Simulation summary

Calculations on Mg3ZnO4 (space group Pm-3m) with LAK (remark: doubtful) yield an orientationally averaged effective hole mass (harmonic average) of 0.771 m_e. With PBE+D3, we obtain for trigonal SnSi<sub>5</sub>C<sub>6</sub> (space group P3m1, no. 156) (+2.4% (0001) biaxial strain) an orientationally averaged effective hole mass (harmonic average) of 0.635 m_e. With GLLB-SC, we obtain for Be4I5Br3 (space group P1) (-1.5% biaxial strain in the (001) plane) (remark: doubtful) an orientationally averaged effective hole mass (harmonic average) of 1.148 m_e. Calculations on monoclinic Pb<sub>4</sub>MgS<sub>3</sub>Se<sub>2</sub> (space group Cm, no. 8) ([001], [010] shear strain component = +1.5%) with DFT-r2SCAN yield an orientationally averaged effective hole mass (harmonic average) of 0.232 m_e, a strain energy per atom of 0.701 meV per atom and a shear stress of 0.572 GPa. Calculations on orthorhombic ordered InCl<sub>0.5</sub>I<sub>0.5</sub> (space group Amm2, no. 38) with rVV10 yield an orientationally averaged effective hole mass (harmonic average) of 0.343 m_e. With DFT-PBE, we obtain for In2GaAlO6 (space group P-6m2, #187) an orientationally averaged effective hole mass (harmonic average) of 1.824 m_e. With DFT (LDA), we obtain for zinc blende GaP (space group F-43m, no. 216) an orientationally averaged effective hole mass (harmonic average) of 0.198 m_e. Experimentally, it has a hole mass of 0.5 m_e (298 K). With DFT-PBE, we obtain for tetragonal Nb<sub>2</sub>ScLaO<sub>8</sub> (space group I-4, no. 82) (remark: doubtful) an orientationally averaged effective hole mass (harmonic average) of 1.796 m_e. Calculations on cubic Ge<sub>3</sub>N<sub>4</sub> (space group Fd-3m, no. 227) (using the Si<sub>3</sub>N<sub>4</sub> cell parameters) with GLLB-SC yield an orientationally averaged effective hole mass (harmonic average) of 0.911 m_e. With DFT-PBEsol, we obtain for cubic perovskite TiBaO<sub>3</sub> (uniaxial strain ∥ [111]: -1%) (remark: doubtful) an orientationally averaged effective hole mass (harmonic average) of 1.122 m_e. Calculations on ZrGeSi2O8 (space group C2) with DFT-PBEsol (remark: doubtful) yield an orientationally averaged effective hole mass (harmonic average) of 3.323 m_e. Calculations on a 2D slab of W<sub>3</sub>MoS<sub>2</sub>Se<sub>6</sub> (in-plane ε<sub>xx</sub> = ε<sub>yy</sub> = +1%) with DFT-PBE yield an orientationally averaged effective hole mass (harmonic average) of 0.474 m_e.